Computed values

When ordered Sn₁.₅Si₅.₅C (space group P3m1) is calculated with HISS, the electronic DOS in a window of about ±0.4 eV centered on the Fermi energy is 0.056 states/eV per atom.
We ran r2SCAN on the (010) facet of Pd₃Ag₄ (space group Immm) (9.9 Å thick layer) and found that its average nearest-neighbour interatomic distance is 2.802 angstrom, its separation of the film's two opposite outermost atomic planes is 8.000 angstrom and its minimum atomic pair distance r_min is 2.769 angstrom.
We ran HISS on CaCoNiGe2 (space group I-4m2) and found that its electronic DOS in a window of about ±0.4 eV centered on the Fermi energy is 0.330 states/eV per atom, its spin polarization around the Fermi energy is 5.40 % and its largest local spin magnetic moment μ_spin is 1.778 μB.
When a Cr dopant on a vanadium site in AlB2-type VB₂ (space group P6/mmm) (1 out of 8) is calculated with SCAN (remark: doubtful: it includes the strain energy of another functional's geometry), the energy of substitution is 1.34 eV.
When the (110) facet of TiNbWAl (space group P4mm) (6.9 Å thick layer) is calculated with PBEsol, the electronic DOS in a window of about ±0.2 eV centered on the Fermi energy is 1.057 states/eV per atom.
We ran HSE06 on Sc₄Mn₄Pb₃Si (space group I4mm) and found that its theoretical electronic band gap is 0.00 eV.
We ran r2SCAN on a neutral missing Al atom (site 3 of 3) in IrRh₄Al₅ (space group P4/mmm) (40-atom simulation cell) and found that its electronic DOS in a window of about ±0.4 eV centered on the Fermi energy is 0.187 states/eV per atom.
We ran PBEsol on the (112̄0) facet of Au₃AgZn₄ (space group R3̄m) (4.4 Å thick layer) and found that its electronic DOS in a window of about ±0.2 eV centered on the Fermi energy is 0.403 states/eV per atom.